First-principles data

gas-phase reaction SnMe3Ph → SnMe3 + Ph by a collision-limit estimate on ωB97M(2)//PBE0-D3(BJ) (remark: not checked against measurements) => upper-bound log10 k(p→∞) at 200 °C, with k in s⁻¹ -18.9, upper-bound log10 k(p→∞) at 300 °C, with k in s⁻¹ -12.3, upper-bound log10 k(p→∞) at 400 °C, with k in s⁻¹ -7.7
amorphous Ga-Zn oxide (Ga:Zn = 1:2), H atom (of a hydroxyl; nearest O at 0.973 and 2.34 Å; its O has Zn at 2.06 Å (which has 4 O), Zn at 2.21 Å (4 O), Zn at 2.30 Å (5 O)) at interstitial H (charge +1; as a hydroxyl; nearest metals Zn at 2.5 Å, Zn at 2.5 Å, Zn at 2.7 Å, Zn at 2.9 Å and Zn at 3.2 Å) by HSE06 on r2SCAN geometries (remark: such values missed their lab check, which had only other elements; a learned potential made the glass; includes a lasting rearrangement of the glass) => C_Q (e²qQ/h) of ²H 0.284 MHz, asymmetry η_Q of the quadrupole coupling tensor 0.03
CH3CH2CH2CH2 adsorbed on Mo(110) by rev-vdW-DF2 => smallest bond length between C of the adsorbate and Mo of the surface 2.25 angstrom, smallest bond length between H of the adsorbate and Mo of the surface 1.99 angstrom, d_max(C-C) within the adsorbate 1.53 angstrom, intramolecular C–H bond length of the adsorbed species 1.18 angstrom
InGaZnO4 in a low-density amorphous state at 4.75 g/cm³, In atom (with a share of the trapped electrons; neighbours O at 2.13, 2.15, 2.19, 2.22 and 2.46 Å; nearest metal Ga at 2.62 Å; 3.14 Å from the defect) at interstitial H (charge -1; as a hydroxyl; nearest metals Ga at 2.4 Å, Zn at 2.5 Å, In at 2.5 Å, Zn at 3.0 Å and In at 3.0 Å) by LAK on r2SCAN geometries (remark: such values missed their lab check, which had only other elements; a learned potential made the glass; it may ionize in a larger cell; metals trap two of the electrons, and in HSE06 such forms are almost never as stable as charge +1) => indium-115 quadrupolar coupling C_Q -159 MHz, asymmetry η_Q of the quadrupole coupling tensor 0.64
aqueous Si(GeH3)2(OH)-GeH3 + F⁻ reaction (Si–Ge cleavage, SiGe cluster model), associative attack at 1 molar etchant, with 3 more water molecules included explicitly by ωB97M-V/SMD//B3LYP-D4 (remark: this method missed its lab check; the change with temperature is unreliable; ωB97M-V's barriers for Ge and SiGe are far above those from measured etch rates) => effective activation Gibbs energy at 80 °C (maximum rise above the lowest preceding minimum, reactants included) 55.5 kJ/mol, log₁₀(k_TST/s⁻¹) per bond (80 °C, [etchant] = 1 M) 4.7
the reaction Ru(C2H5)Cp(CO)2* → Ru(CH3CH)Cp(CO)2* + H* on Ru(0001) precovered with 5.0 O per nm², 1.59 nm² cell by harmonic transition-state theory on RPBE//rev-vdW-DF2 (remark: may be too fast, as any rise to the separated fragments isn't counted; the reactant is unbound in this method, so this means little) => log10 of the forward rate coefficient in s⁻¹ at 200 °C 7.2, log10 of the forward rate coefficient in s⁻¹ at 300 °C 8.1, log10 of the forward rate coefficient in s⁻¹ at 400 °C 8.8
an isolated pair of neutral Te and W atoms, lowest electronic state found, relative to the separate atoms by scalar-relativistic Hartree-Fock (remark: not checked against measurements) => interaction potential at an internuclear distance of 0.9 Å 478.0 eV, interaction potential at an internuclear distance of 1 Å 307.8 eV
diamond cubic Si (Fd-3m), vacancy of Si next to interstitial Li, charge +1, spin 1, about Cs symmetry, nucleus: Si with 4 Si at 2.36 to 2.37 Å, 3.68 Å from the atom with the most spin, mean of 2 alike by HSE06 (remark: the isotropic part lacks core polarization) => ²⁹Si Fermi contact term -11.5 MHz, axial spin-dipolar term b of the ²⁹Si A-tensor (A∥ = a_iso + 2b) -2.61 MHz
MoSi2 (C11b), (213) twin boundary by PBEsol (remark: not checked against measurements) => separation work 4.40 J/m²
4 ML thick MoS2 film stacked as AbA-CaC-AcA-CbC, stacking listed bottom to top, anions in uppercase by optB86b-vdW (remark: not checked against measurements) => ΔV (electrostatic potential averaged over atomic sites, layer 2 − layer 1, counted from the bottom) 65.2 mV, ΔV (electrostatic potential averaged over atomic sites, layer 3 − layer 2, counted from the bottom) 0.0 mV, ΔV (electrostatic potential averaged over atomic sites, layer 4 − layer 3, counted from the bottom) -65.2 mV
amorphous silicon oxycarbide with 9% C and no H (modelled as Si42C10O64), one H2 molecule, at one cell's bottleneck, in a ring of 12 Si, 1 C and 11 O atoms, centred 2.84 Å from the nearest atom of the undisturbed glass, closest contact H to O 2.49 Å by rev-vdW-DF2 on r2SCAN+rVV10 geometries (remark: not checked against measurements; the glass is a bond-switching model) => permeation activation energy E_P (maximum along the most favorable pathway through the glass, measured from the free gas) -0.06 eV, overall diffusion barrier along the optimal minimum-energy path (MEP) through the glass, referenced to the lowest-energy site 0.07 eV
OH-terminated amorphous HfO2 (6.7 OH nm⁻²), MoO2Cl2 adsorbed on a full inhibitor layer of acetylacetone (enol) (bound by Hacac + OH* → C5H7O2* + H2O; 3.3 per nm²), less one molecule per cell,, in-plane cell area 1.19 nm² by transition-state theory on ωB97M-V//r2SCAN+rVV10 (remark: not checked against measurements; one patch of a glass that a learned potential made; with estimated vibrations) => Arrhenius desorption activation energy of the intact molecule at 400 °C 1.27 eV, log10(k_des/s⁻¹) for molecular desorption at 250 °C 5.7, log10(k_des/s⁻¹) for molecular desorption at 400 °C 8.4, log10(k_des/s⁻¹) for molecular desorption at 550 °C 10.1
Al on Zr's site in a stack of monoclinic ZrO2(010) between TiN(001) electrodes with 5.5 more O per nm², 10.8 Å from the electrode's outer plane at interface 1, in the monoclinic ZrO2, at a site bonded to 7 O, 9.2×10¹³ per cm² by HSE06 (remark: one site in one model) => q at E_F of the electrode -1 e, number of electrons the electrode gains from the defect, from Bader analysis -0.39, shortest interatomic distance from the Al atom to a bonded neighbor, O 1.87 angstrom, Bader partial charge of Al 2.59 e
β-Si3N4 (P63/m), interstitial Si, in its lowest form at each charge by HSE06 (remark: the spin is unsure; not checked against measurements) => relaxation volume in charge state 0 5.2 Å³, slope of the defect formation energy versus biaxial strain in the (001) plane (tensile positive) for charge state 0 -139 meV/%, strain sensitivity of the defect formation energy under [100] uniaxial tensile stress, signed minimum over orientations (q = 0) -139 meV/%, strain derivative of the defect formation energy for uniaxial stress along [100] (tensile strain positive), charge state 0, maximum over defect orientations 58 meV/%
MoOCl4 on amorphous SiO2 carrying OSiMe3 and OH at 2.1 and 2.1 per nm², respectively, molecular adsorption, coverage 0.69 nm⁻² by r2SCAN+rVV10 (remark: one small patch, and a learned potential made the glass; the surface is metastable, as it has a lower form) => shortest nonbonded distance from Cl of the adsorbed species to H of the substrate surface 2.79 angstrom, largest change in molybdenum-chlorine bond length on adsorption 0.009 angstrom, largest change in molybdenum-oxygen bond length on adsorption -0.003 angstrom
Heusler ScCu2In (Fm-3m), r²SCAN geometry by PBEsol + Boltzmann transport with a constant relaxation time (remark: the same calculation in r2SCAN missed its lab check on Hall coefficients for a constant mean free path; the mean Hall coefficient's sign depends on the scattering that is assumed) => low-field Hall coefficient R_0 at T = 295 K -0.188 ×10⁻¹⁰ m³/C
substrate-free ultrathin film of anatase-type TiO2 (parent space group I41/amd, (001) orientation, 6 cation layers), 2 added O per 57 Å² on each face, bound as peroxide, 2×2 supercell by r2SCAN+rVV10 (remark: not checked against measurements; these methods wrongly put other TiO2 phases below rutile) => energy with respect to bulk rutile (P42/mnm) and gas-phase O2 at 0 K 401.0 meV per cation, excess energy of the underlying bulk polymorph over bulk rutile (P42/mnm) -4.3 meV per cation
loss of chlorine from SiCl2N(C(CH3)(NCH3))(CH3)* to form SiClN(C(CH3)(NCH3))(CH3)* and Cl* on the Si-terminated (111) facet of NiSi2 by rev-vdW-DF2 (remark: not checked against measurements) => energy of reaction with all species adsorbed separately -0.24 eV
CH3CH2CH3 adsorbed on Si-terminated TiSi(210) (axes b < c < a) by r2SCAN+rVV10//rev-vdW-DF2 (remark: the same calculation in rev-vdW-DF2 missed its lab check) => E_ad (negative = bound) -0.47 eV, formation energy relative to CH4(g) and H2(g) 1.04 eV
gaseous As(SH)⁺, doublet, cation of: (sulfanyl)arsenic by ωB97X-D3(BJ) => net Hirshfeld charge on the As atom 0.64 e, Hirshfeld (stockholder) charge of the sulphanyl (SH) ligand 0.36 e, unpaired spin population on arsenic from Hirshfeld analysis 0.92, Hirshfeld spin population on the sulfanyl ligand 0.08
Ce-doped m-Hf0.5Zr0.5O2 (P21/c), 6.25 cat% Ce, ε_xx = ε_yy = 0% referred to the polar phase's (111) plane, this phase's own lowest-energy orientation, one SQS realization, Hf15Zr15Ce2O64 by r2SCAN+rVV10 (remark: the monoclinic phase is strongly distorted) => effective CN of Ce 6.4, average first-shell bond length of Ce 2.264 angstrom, effective CN of Hf 6.2, average first-shell bond length of Hf 2.114 angstrom, effective CN of Zr 6.3, average first-shell bond length of Zr 2.133 angstrom
bare Cu(111), reaction SiH3(NiPr2) → C6H16NSi* + H* (by C-H scission; SiH3(NiPr2) = (diisopropylamino)silane) at a full inhibitor layer of butanethiol (bound by BuSH → C4H9S* + ½ H2; 6.1 per nm²), less one molecule per cell,, 1.48 nm² cell by rev-vdW-DF2//r2SCAN+rVV10 (remark: not checked against measurements; other bonds change too) => energy of the adsorbed products relative to the separated reactants 1.50 eV
decomposition CH3OH* → CH3O* + H* over MnP-structured RhSi (011), Si termination, axes b < a < c by rev-vdW-DF2 => length of the breaking O-H bond in the transition state 1.27 angstrom, absolute value of the transition-state imaginary frequency, frozen slab 1151 cm⁻¹, net Bader charge of the adsorbate at the transition state -0.36 e, ZPE correction to E_a,fwd -0.17 eV
the gas-phase reaction N2O → N2 + O by PBE0-D3(BJ) (remark: not checked against measurements) => enthalpy of reaction at 298 K 201.0 kJ/mol, reaction entropy at 298 K and 1 bar 133 J/(mol K)